Simulation summary

GGA-PBEsol run on a 5-atom Re cluster on bare θ-TaN(0001), ending in Ta, unreacted with the surface (remark: the same calculation in r2SCAN+rVV10 missed its lab check; a larger cell may hold a lower, longer shape) finished: energy of the heaped or upright form less the flat-lying form = 1.60 eV